Calculated properties

Compound & Symmetry & System & Method & Remark & Result & experiment \\
\hline
pyrochlore La$_{2}$Sn$_{2}$O$_{7}$ & - & hydrogen at the oxygen position (next to 4 La), 1 in 28 & DFT-PBEsol & doubtful & net spin magnetic moment per cell 0.213 μ_B; largest on-site spin moment 0.012 μ_B & - \\
Pb$_{2}$SeTe & No. 25 & neutral tellurium interstitial, 32-atom cell, from the pure elements & DFT-r2SCAN & - & formation energy E$_{f}$ 1.53 eV & - \\
NbO & No. 221 & rhodium at the niobium position, 16.7% Rh & DFT-r2SCAN & - & mean density of states in a window of roughly ±0.4 eV centred on E$_{F}$ 0.328 states/eV per atom & - \\
Ca$_{2}$CuO$_{3}$ & No. 71 & yttrium at the calcium position, 10% Y & DFT (LDA) & - & mean density of states in a window of roughly ±0.4 eV centred on E$_{F}$ 0.168 states/eV per atom & - \\
Fe$_{2}$Co$_{3}$Pt$_{4}$ & No. 12 & manganese at the iron position, 25% Mn & DFT-HSE06 & - & mean density of states in a window of roughly ±0.4 eV centred on E$_{F}$ 0.330 states/eV per atom; spin polarization near E$_{F}$ -30.13 %; net spin magnetic moment per cell 29.73 μ_B; largest on-site spin moment 4.221 μ_B & - \\
CsRbTl$_{2}$I$_{4}$ & No. 10 & mercury at the thallium position (site 1 of 2), 1 in 8 & DFT-HSE06 & - & length of lattice vector a 9.031 Å; unit-cell edge length b 5.188 Å; length of lattice vector c 8.988 Å; average of the 6 shortest interatomic distances from the doping site 3.493 Å; ΔV$_{atom}$/V$_{atom}$ -1.037 % & - \\
Mo$_{3}$WRh$_{8}$ & No. 8 & - & DFT-HSE06 & doubtful: it includes the strain energy of another functional's geometry & mixing energy relative to MoRh$_{2}$ and WRh$_{2}$ in the Cmcm structure -0.412 meV atom⁻¹ & - \\
SrB6 & Pm-3m & - & DFT-PBEsol & - & average volume per atom 10.4 Å^3/atom & - \\
monoclinic V$_{6}$C$_{5}$(110) slab & No. 12 & 8.4 Å film & DFT-HSE06 & - & calculated bandgap 0.00 eV & bulk V6C5 (phase not stated): band gap 0 eV (metallic, no gap) \\
Zr2Ta4C5Si & Pm & neutral Ta vacancy (6-fold site), 24-atom cell & rVV10 & - & mean density of states in a window of roughly ±0.4 eV centred on E$_{F}$ 0.303 states/eV per atom & - \\
B2NP & P-4m2 & (100) surface, 7.2 Å film & PBEsol+D3(BJ) & doubtful: it includes the strain energy of another functional's geometry & γ$_{surf}$ 2.05 J/m^2 & - \\
YGe & No. 15 & neutral carbon interstitial, 32-atom cell, Ge-rich & DFT-r2SCAN & - & formation energy E$_{f}$ 1.84 eV & - \\
Ag3TiF7 & R3m & V substituting for Ti, 1 in 4 & DFT-HSE06 & - & calculated HOMO-LUMO gap 1.748 eV; net spin magnetic moment per cell 1 μ_B; largest on-site spin moment 1.027 μ_B & - \\
PdGeS$_{3}$ & - & gold at the palladium position in a sheet, 1 in 4 & MGGAC & doubtful & electron work function 5.24 eV & - \\
MnAs$_{2}$F$_{12}$ & - & neutral vacant fluorine site (site 5 of 6) in a sheet, 45-atom cell & LDA+U & - & net spin magnetic moment per cell 14 μ_B; largest on-site spin moment 4.554 μ_B & - \\
Sc$_{5}$Bi$_{2}$Sb$_{2}$Te & No. 12 & - & DFT-r2SCAN & - & theoretical density 6.426 g/cm3; mean NN distance 2.937 Å; length of lattice vector a 13.28 Å; unit-cell edge length b 5.940 Å; length of lattice vector c 9.387 Å; β (conventional cell) 135.0 degrees & - \\